First-principles data

Formula; Symmetry; Functional; Remark; Formation energy [eV per atom]
SnGeSi₅C₅; Cm; DFT (r2SCAN); -; 0.57
Sr2ZrTiO6; I4/m; DFT-PBEsol; -; -3.31
Mg4Te3Se; P-43m; DFT-PBE; -; -0.96
AlSc₄In₂N₇; Imm2; revPBE; doubtful: it includes the strain energy of another functional's geometry; -1.17